1. HfTiAuN (space group Cmcm, #63), (001) slab, 4.3 Å film: TM (remark: doubtful: it includes the strain energy of another functional's geometry) specific surface energy 2.0 J/m^2
2. Y2Rh2Zn (space group Immm), (010) surface, 8.7 Å film: DFT-HSE06 (remark: doubtful: it includes the strain energy of another functional's geometry) specific surface energy 1.5 J/m^2
3. V7W2Mo2 (space group C2/m), (100) surface, 5.4 Å film: HSE03 (remark: doubtful: it includes the strain energy of another functional's geometry) specific surface energy 3.3 J/m^2
4. NdIrSi3 (space group I4mm), (100) surface, 6.3 Å film: MACE-MPA-0 (machine-learned potential) specific surface energy 1.3 J/m^2
5. Sr3In4Ge2 (space group C2/m), (110) surface, 8.6 Å film: DFT-HSE06 (remark: doubtful: it includes the strain energy of another functional's geometry) specific surface energy 0.7 J/m^2
6. MgLa2Co2 (space group Immm, #71), (010) slab, 5.7 Å film: DFT-HSE06 (remark: doubtful: it includes the strain energy of another functional's geometry) specific surface energy 0.8 J/m^2
7. RhPt2Zn (space group I4/mmm), (100) surface, 7.7 Å film: DFT-PBEsol specific surface energy 2.1 J/m^2
8. Zn6S5Se (space group C2, #5), (100) slab, 11.5 Å film: DFT-HSE06 specific surface energy 0.5 J/m^2
9. BaAu2GaGe (space group P4/nmm, #129), (100) slab, 6.9 Å film: DFT-r2SCAN specific surface energy 0.8 J/m^2
10. Ag2GeS2Se (space group Cmc21), (100) surface, 5.9 Å film: DFT-r2SCAN specific surface energy 0.2 J/m^2
11. Mo3MnAl2C2 (space group P3m1, #156), (11-20) slab, 4.4 Å film: DFT-r2SCAN (remark: doubtful) specific surface energy 2.4 J/m^2
12. BaCaLa (space group P4/nmm, #129), (100) slab, 7.8 Å film: r²SCAN+SOC specific surface energy 0.5 J/m^2
13. Sc3Zr (space group P-6m2, #187), (11-20) slab, 9.8 Å film: DFT-r2SCAN specific surface energy 1.4 J/m^2
14. GeS2 (space group Fdd2, #43), (100) slab, 6.4 Å film: BEEF-vdW (remark: doubtful: it includes the strain energy of another functional's geometry) specific surface energy 0.4 J/m^2
15. L12 Pd3Sn, (311) slab, 3.6 Å film: DFT-r2SCAN specific surface energy 1.5 J/m^2
16. NbPt2 (space group I4/mmm, #139), (110) slab, 9.6 Å film: MACE-MPA-0 (machine-learned potential) specific surface energy 1.7 J/m^2
17. Ta2AlO6 (space group P4_2/mnm, #136), (001) slab, 17.9 Å film: vdW-DF2 (remark: doubtful: it includes the strain energy of another functional's geometry) specific surface energy 1.5 J/m^2
18. Y3MnAl3Ge2 (space group P-62m, #189), (10-10) slab, 11.9 Å film: DFT-r2SCAN (remark: not the ground state) specific surface energy 1.3 J/m^2
19. MgSc2N (space group P63/mmc), (10-10) surface, 5.5 Å film: DFT (LDA) (remark: doubtful: it includes the strain energy of another functional's geometry) specific surface energy 1.5 J/m^2
20. Ti3MoCo2 (space group P4/mmm), (101) surface, 8.6 Å film: DFT (LDA) (remark: doubtful: it includes the strain energy of another functional's geometry) specific surface energy 2.9 J/m^2
21. CaAg2Zn2 (space group I4/mmm, #139), (100) slab, 8.2 Å film: vdW-DF3-opt1 (remark: doubtful: it includes the strain energy of another functional's geometry) specific surface energy 1.0 J/m^2
22. Ag2CdSiSeTe3 (space group Cm, #8), (010) slab, 13.1 Å film: DFT-PBEsol specific surface energy 0.4 J/m^2
23. Li4CuNCl2 (space group Immm, #71), (100) slab, 9.0 Å film: MACE-MPA-0+D3(BJ) (machine-learned potential) specific surface energy 1.0 J/m^2
24. BeZn3S4 (space group I-42m, #121), (100) slab, 13.1 Å film: DFT-PBEsol specific surface energy 1.4 J/m^2
25. ZrO2 (space group Pca2_1, #29), (110) slab, 7.3 Å film: DFT (LDA) (remark: doubtful: it includes the strain energy of another functional's geometry) specific surface energy 1.7 J/m^2; vs measured: ZrO2 (monoclinic, P21/c): mean surface energy 3.4 J/m² (surface enthalpy, anhydrous surface, averaged over facets, calorimetry on nanoparticles)
26. Pb4S3Se (space group P21/m), (001) surface, 11.9 Å film: MS0 (remark: doubtful: it includes the strain energy of another functional's geometry) specific surface energy 0.2 J/m^2
27. TlCl (space group Fm-3m, #225), (001) slab, 12.7 Å film: DFT (LDA) (remark: doubtful: it includes the strain energy of another functional's geometry) specific surface energy 0.1 J/m^2
28. NiCu5 (space group Amm2, #38), (010) slab, 6.3 Å film: r²SCAN+rVV10 (remark: doubtful: it includes the strain energy of another functional's geometry) specific surface energy 2.2 J/m^2
29. LaCu2GaSn (space group P4/nmm, #129), (100) slab, 10.9 Å film: DFT-PBEsol (remark: doubtful: the cells may differ in a second way, such as a distortion that only some of them made, so their differences needn't come from the stated change) specific surface energy 1.3 J/m^2
30. BaPtSi3 (space group I4mm), (100) surface, 11.0 Å film: HISS (remark: doubtful: it includes the strain energy of another functional's geometry) specific surface energy 0.9 J/m^2
31. Hf2CuGe (space group P21/m), (010) surface, 7.5 Å film: SCAN+rVV10 (remark: doubtful: it includes the strain energy of another functional's geometry) specific surface energy 2.3 J/m^2
32. Ti2W (space group P2_1/m, #11), (010) slab, 6.7 Å film: SevenNet-0 (machine-learned potential) specific surface energy 2.4 J/m^2